| crystal | system | functional | remark | reverse activation energy relative to the separately adsorbed products [eV] |
|---|---|---|---|---|
| reaction HCOOH* → HCO* + OH* on Ru(0001) precovered with 1.3 dmpd per nm² | 1.59 nm² cell, dmpd: 2,4-dimethylpentadienyl | r2SCAN+rVV10//rev-vdW-DF2 | the same calculation in rev-vdW-DF2 missed its lab check on clean surfaces' barriers; an adsorbed state may be short-lived | 0.76 |
| adsorbed Si3H8 reacting with adsorbed Cl to give adsorbed SiH3SiH2SiH2 plus adsorbed HCl on the Si-terminated (10-12) surface of NbSi2 precovered with 9.1 Cl per nm² | 1.53 nm² of surface per periodic cell | r2SCAN+rVV10//rev-vdW-DF2 | the same calculation in rev-vdW-DF2 missed its lab check on clean surfaces' barriers; the surface itself rearranges; the layer rearranges into a lower form than its reference; the layer rearranges into a higher form than its reference, and a lower one may exist; the layer has a lower arrangement that the search missed; the barrier may be too high, as the path starts above the reactants' lowest state; the search may have missed a lower arrangement of the layer; may include a further rebuilding of the surface | 2.13 |